Computed values

According to hybrid DFT (HSE06), CeRu2BP (Cmcm, orthorhombic) has a density of states within about 0.2 eV of the Fermi level of 0.420 states/eV per atom. According to LDA (VWN), TiRhCu2 (I4/mmm) (-3% uniaxial strain along [100]) has a density of states within about 0.2 eV of the Fermi level of 0.413 states/eV per atom and a mean Fermi velocity of 3.804 10⁵ m/s. At the vdW-DF-C09 level, Fe3Ir (Immm) shows a density of states within about 0.2 eV of the Fermi level of 0.798 states/eV per atom, a mean Fermi velocity of 3.392 10⁵ m/s, a spin polarisation near the Fermi level of 4.18 % and a largest spin moment on one atom of 2.717 μB. According to PBEsol+SOC, intermetallic Sc2Rh4PbAl (P4/mmm, tetragonal) has a density of states within about 0.2 eV of the Fermi level of 0.316 states/eV per atom. At the DFT (r2SCAN) level, Nb4Mo2C3 (niobium molybdenum carbide) (P3m1, trigonal) shows a density of states within about 0.2 eV of the Fermi level of 0.407 states/eV per atom. At the DFT (r2SCAN) level, Ni5PbGe (nickel lead germanide) (P4/mmm, tetragonal) shows a density of states within about 0.2 eV of the Fermi level of 0.236 states/eV per atom, a shear modulus (Hill average) of 62.72 GPa, a Young's modulus (Hill average) of 167.1 GPa, an elastic constant C11 of 234.4 GPa, an elastic constant C12 of 130.0 GPa and an elastic constant C13 of 133.2 GPa. According to DFT (r2SCAN), intermetallic Sc4MnPd2Zn (R-3m, rhombohedral) has a density of states within about 0.2 eV of the Fermi level of 0.586 states/eV per atom, a shear modulus (Hill average) of 44.60 GPa, a Young's modulus (Hill average) of 117.6 GPa, an elastic constant C11 of 168.6 GPa, an elastic constant C12 of 82.38 GPa and an elastic constant C13 of 72.71 GPa. According to OFR2, Sc2PtAl4Si2 (scandium platinum aluminum silicide) (I4/mmm, tetragonal) has a density of states within about 0.2 eV of the Fermi level of 0.404 states/eV per atom.